First-principles data

compound; symmetry; method; remark; maximum zone-center phonon frequency (no LO-TO splitting) [cm⁻¹]
SnMgPb₂Te₄; R3̄m; PBEsol; without LO-TO splitting; 197